Calculated properties

Compound & Space group & System & Method & Remark & Result \\
\hline
(010) intermetallic CuSc surface & Cmcm, no. 63 & 4.9 Å thick film & PBEsol & - & mean distance to the closest neighbouring atom 2.630 Å; film thickness (nucleus to nucleus) 2.610 Å; minimum atomic pair distance r_min 2.630 Å \\
(110) B1 chromium mononitride surface & - & 4.3 Å thick film & PBEsol & not the ground state & D(E) averaged from about 0.2 eV below to about 0.2 eV above EF 0.850 states/eV per atom; spin polarization around the Fermi energy 49.17 %; largest on-site spin moment 2.205 μ_B \\